Computed values

[harmonic transition-state theory on RPBE//rev-vdW-DF2] CH₃O(ads) → CH₃(ads) + O(ads) on the Ir(111) surface: log10 of the forward rate constant in s⁻¹ (200 °C) = -1.3, log10 of the forward rate constant in s⁻¹ (300 °C) = 1.2, log10 of the forward rate constant in s⁻¹ (400 °C) = 3.0, log10 of the backward rate constant in s⁻¹ (300 °C, per site at unit coverages) = -3.8